Simulation summary

Q: What does r2SCAN+rVV10 give for the reaction OH* + OctPO3H2 → C8H18O3P* + H2O (OctPO3H2 = octylphosphonic acid) on methylated amorphous SiO$_{2}$ with 2.8 Si-CH$_{3}$/nm² and 1.4 OH/nm² (model of SiOCH) (2.90 nm² periodic slab model) (remark: this method missed its lab check on barriers; one patch of a glass that a learned potential made; the slab may have a lower form)?
A: The E$_{a}$ from the adsorbed state is 0.76 eV and the saddle-point energy relative to the isolated reactants is -0.72 eV.